Compound, Space group, System, Method, Remark, Result, measured
NbWSe2Te2, "P3m1, trigonal", -, vdW-DF-cx, -, density of states within about 0.2 eV of the Fermi level 0.579 states/eV per atom, -
CSiO4, "P321, trigonal", -, GGA-PBEsol, -, hole mass (harmonic mean over directions) 1.635 m_e, -
Ba3Hf3Al2, "P-4m2, tetragonal", P = 1.5 GPa, GGA-PBEsol, -, calculated band gap 0.00 eV, -
ordered Sn0.25Ge0.5Si0.25, "Cm, monoclinic", -, HSE06 hybrid DFT, -, calculated smallest direct gap 0.448 eV, -
MoAg, "P-6m2, hexagonal", -, DFT-LDA, doubtful: it includes the strain energy of another functional's geometry, formation energy 0.48 eV/atom, -
HfO2, Pca21, -, RPBE, -, calculated band gap 4.43 eV, HfO2 (phase not stated): band gap 5.68 eV (approximate value)
SiSe2, "Ibam, orthorhombic", -3.6% strain applied along the [001] axis, r2SCAN+D3(BJ), -, calculated band gap 1.99 eV, unstrained SiSe2 (phase not stated): band gap 2.4 eV
cementite (Fe3C), "Pnma, orthorhombic", -, r2SCAN meta-GGA, -, density of states within about 0.4 eV of the Fermi level 0.585 states/eV per atom; spin polarisation near the Fermi level -40.36 %; largest spin moment on one atom 2.525 μB, -